Calculated properties

Crystal  Space group  Case  Functional  E_f [eV/atom]
TaNiGa  Cmcm  nonmagnetic calculation  r²SCAN+rVV10  -0.4